Calculated properties

Ni3Sr2 (1 0 0) surface (Immm), 6.3 Å film
functional: BLYP
surface energy: 1.0 J/m²